[transition-state theory on rev-vdW-DF2//r²SCAN+rVV10 (no better than guessing on published processes)] bare Cu(111) versus amorphous TiO2 with 4.1 OH per nm², initial uptake of trichloro(cyclopentadienyl)hafnium with no inhibitor, precursor at 10 Pa (remark: this method missed its lab check on sticking probabilities; first steps on ideal surfaces, not a film's selectivity; one patch of a glass that a learned potential made; the limits are for a further step that takes 1 s or no time; this approach missed its lab check on selectivity): lower limit of log10 of the uptake rate on Cu(111) over that on TiO2 (150 °C) = -9.6, lower limit of log10 of the uptake rate on Cu(111) over that on TiO2 (250 °C) = -11.2, lower limit of log10 of the uptake rate on Cu(111) over that on TiO2 (350 °C) = -12.1, upper limit of log10 of the uptake rate on Cu(111) over that on TiO2 (150 °C) = -0.1, upper limit of log10 of the uptake rate on Cu(111) over that on TiO2 (250 °C) = -0.6, upper limit of log10 of the uptake rate on Cu(111) over that on TiO2 (350 °C) = -1.2